Computed values

| compound | case | theory | remark | result |
|---|---|---|---|---|
| amorphous HfO2 with 6.7 OH/nm² | GaCl3 adsorbed, cell footprint 1.19 nm² | transition-state theory on optB88-vdW//r²SCAN+rVV10 | not checked against measurements; includes a surface proton's move; one patch of a glass that a learned potential made | Arrhenius desorption activation energy of the intact molecule at 250 °C 2.10 eV; 150 °C rate constant for desorption as the intact molecule, as log10(k/s⁻¹) -7.7; 250 °C rate constant for desorption as the intact molecule, as log10(k/s⁻¹) -2.9; 350 °C rate constant for desorption as the intact molecule, as log10(k/s⁻¹) 0.3; 450 °C rate constant for desorption as the intact molecule, as log10(k/s⁻¹) 2.6 |
| clean TiN(100) surface | bis(cyclopentadienyl)nickel adsorbed on a full inhibitor layer of aniline (bound by aniline → C6H6N* + ½ H2; 4.5 per nm²), less one molecule per cell,, cell footprint 1.78 nm² | transition-state theory on rev-vdW-DF2//r²SCAN+rVV10 | not checked against measurements; with estimated vibrations | Arrhenius desorption activation energy of the intact molecule at 250 °C 0.50 eV; 150 °C rate constant for desorption as the intact molecule, as log10(k/s⁻¹) 10.8; 250 °C rate constant for desorption as the intact molecule, as log10(k/s⁻¹) 11.9; 350 °C rate constant for desorption as the intact molecule, as log10(k/s⁻¹) 12.7 |
| OCH3-terminated α-cristobalite SiO2(101) (4.9 OCH3/nm²) | HfCl4 adsorbed, cell footprint 1.63 nm² | transition-state theory on rev-vdW-DF2//r²SCAN+rVV10 | not checked against measurements | Arrhenius desorption activation energy of the intact molecule at 250 °C 0.63 eV; 150 °C rate constant for desorption as the intact molecule, as log10(k/s⁻¹) 9.5; 250 °C rate constant for desorption as the intact molecule, as log10(k/s⁻¹) 11.0; 350 °C rate constant for desorption as the intact molecule, as log10(k/s⁻¹) 11.9; 450 °C rate constant for desorption as the intact molecule, as log10(k/s⁻¹) 12.6 |
| bare Ru(0001) | tricarbonyl(trimethylenemethane)ruthenium adsorbed on a full inhibitor layer of phenol (bound by phenol → C6H5O* + ½ H2; 2.5 per nm²), less one molecule per cell,, 1.57 nm² cell | transition-state theory on optB88-vdW//r²SCAN+rVV10 | not checked against measurements; with estimated vibrations | Arrhenius desorption activation energy of the intact molecule at 250 °C 3.37 eV; 150 °C rate constant for desorption as the intact molecule, as log10(k/s⁻¹) -22.0; 250 °C rate constant for desorption as the intact molecule, as log10(k/s⁻¹) -14.3; 350 °C rate constant for desorption as the intact molecule, as log10(k/s⁻¹) -9.1 |
| pristine W(110) | AlCl3 adsorbed on a full inhibitor layer of butanethiol (bound by BuSH → C4H9S* + ½ H2; 6.1 per nm²), less one molecule per cell,, cell footprint 1.48 nm² | transition-state theory on r²SCAN+rVV10 | not checked against measurements; it binds more strongly between the inhibitors; the reference layer relaxed to a lower form; with estimated vibrations | Arrhenius desorption activation energy of the intact molecule at 250 °C 0.41 eV; base-10 logarithm of the Arrhenius A factor for non-dissociative desorption in s⁻¹ at 250 °C 16.1; 150 °C rate constant for desorption as the intact molecule, as log10(k/s⁻¹) 11.1; 250 °C rate constant for desorption as the intact molecule, as log10(k/s⁻¹) 12.1; 350 °C rate constant for desorption as the intact molecule, as log10(k/s⁻¹) 12.7 |